With r2SCAN ΔSCF on HSE06 geometries, we obtain for an added Cl atom (unbonded; 0.7 Å into the amorphous SiO2 from the interface) at a regular Si-Si bond with added Cl (charge -1; 1.1 Å into the Si from the interface) in a stack of SiO2 on Si(001) (model 2) (remark: atoms' shifts narrowly missed their lab check; one small model of the interface; the passivant doesn't stay bonded at the defect) a core-level Cl 2p3/2 binding energy (from the valence band maximum of Si, calibrated to one measured line) of 196.26 eV.
With r²SCAN, we obtain for a single N-for-O substitution in an amorphous InGaZnO4 model obtained by cooling at 270 K ps⁻¹ (site: O, original first shell: 3 Zn at 1.89/1.95/2.10 Å + 1 In at 2.17 Å) (remark: a learned potential made the glass; not checked against measurements, and a related check on crystals missed; the RPA puts such levels lower in energy; one site in one model) a transition level below conduction band (+1/-1) of 0.80 eV.
Calculations on the reaction C4H12NOSi* + H2O → C4H13NOSi + OH* at a full inhibitor layer of bis(dimethylamino)dimethylsilane (bound by SiMe2(NMe2)2 + H* → SiC4H12N* + C2H7N; 2.3 per nm²) on hydroxylated monoclinic ZrO2(-111), with 4.5 bridging OH per nm² (1.33 nm² cell, gas at 10 Pa) with transition-state theory on rev-vdW-DF2//r2SCAN+rVV10 (remark: r2SCAN+rVV10 missed its lab check on layers' densities and losses; a higher saddle may lie on the way) yield a log10 of the net rate per site in s⁻¹, ignoring competing reactions (150 °C) of -5.5, a log10 of the net rate per site in s⁻¹, ignoring competing reactions (250 °C) of -4.4, a log10 of the net rate per site in s⁻¹, ignoring competing reactions (350 °C) of -3.6 and a log10 of the net rate per site in s⁻¹, ignoring competing reactions (450 °C) of -3.0.
Calculations on an H atom (neighbours Zn at 1.71 Å (which has 4 O), Zn at 1.85 Å (3 O), In at 1.96 Å (4 O); nearest O at 2.42 and 2.52 Å) at an O vacancy holding two H (charge +1; as two H on metals; the missing O was bonded to 1 In and 3 Zn; nearest metals Zn at 1.7 Å, In at 1.9 Å, Zn at 2.2 Å, Zn at 2.7 Å and In at 3.2 Å) in amorphous oxide of In and Zn in the atomic ratio 1:2 with r²SCAN (remark: a learned potential made the glass; this form is never the stable one in HSE06) yield an isotropic ¹H hyperfine coupling of 380 MHz, a principal ¹H hyperfine value (smallest in size) of 379 MHz, a principal ¹H hyperfine value (middle in size) of 380 MHz and a principal ¹H hyperfine value (largest in size) of 382 MHz.